Calculated properties

1. hexagonal Sn2S in P6_3/mmc, no. 194: r²SCAN-L average volume per atom 24.7 A^3/atom
2. IrCu15 in P-6m2: hybrid DFT (HSE06) formation energy from the elements 0.04 eV atom⁻¹